Calculated properties

cubic AlFeCr2 (#216); r2SCAN; net magnetic moment 0.25 μB/atom
LaTiTe3 (C2/m); r2SCAN+rVV10; volume 30.0 Å³/atom
Na2Ca3NpS6 (C2/m); r2SCAN; nearest neighbours (Np–S) 2.71 Å; nearest neighbours (Ca–S) 2.79 Å; nearest neighbours (Na–S) 2.87 Å
Sr2Pt5Si3 (Ibam); r2SCAN; resistivity times mean free path along worst axis 45.5 ×10⁻¹⁶ Ω m²
orthorhombic Ti4MgN5 (#71); r2SCAN (remark: metallic, and in good metals electrons carry most of the heat); electronic thermal conductivity by Wiedemann Franz at 300 K 22 W/(m K); bulk over shear modulus 1.34; longitudinal sound speed 10.4 km/s; transverse sound speed 6.35 km/s; mean sound speed 7.01 km/s; Debye temperature 985 K; minimum lattice thermal conductivity 2.9 W/(m K)
monoclinic C8H10N2O3 (#9); HSE06; calculated band gap 3.60 eV
C10H8N2O6V2Zn (P-1); r2SCAN+rVV10; elastic constant (C45) 4.9 GPa; elastic constant (C46) 1.1 GPa; elastic constant (C56) -1.7 GPa
orthorhombic Ce2SrO4 (#62); r2SCAN+U; formation energy -3.56 eV/atom
rhombohedral Rh4HfSc2Y (#166); r2SCAN; colour CIELAB (L*) 71; colour CIELAB (a*) 7; colour CIELAB (b*) 11; colour CIELAB (C*) 13
tetragonal Mg3Y2Ca (#123); r2SCAN; colour CIELAB (L*) 78; colour CIELAB (a*) 1; colour CIELAB (b*) 0.00; colour CIELAB (C*) 1
half-Heusler SnAuMg; r2SCAN; mean Bader charge (Mg) 1.61 e; mean Bader charge (Au) -1.76 e; mean Bader charge (Sn) 0.15 e
Nb3CoAl3Si2 (P-62m); r2SCAN; permittivity at 633 nm (ε1) -5.8; permittivity at 633 nm (ε2) 33
tetragonal Ga9KCs2 (#119); HSE06; calculated least direct gap 0.77 eV; calculated band gap with spin-orbit coupling 0.56 eV
monoclinic Zn4Cu3Pt2 (#12); r2SCAN; colour CIELAB (L*) 86; colour CIELAB (a*) 4; colour CIELAB (b*) 14; colour CIELAB (C*) 15
tetragonal Ga6PtBa (#123); r2SCAN; nearest neighbours (Ga–Ga) 2.57 Å; nearest neighbours (Pt–Ga) 2.60 Å; nearest neighbours (Ba–Ga) 3.41 Å
hexagonal Lu5Si3 (#193); r2SCAN; states at the Fermi level per eV per atom of its element (Lu 5d) 0.62; states at the Fermi level per eV per atom of its element (Lu 4f) 0.002; states at the Fermi level per eV per atom of its element (Si 3p) 0.084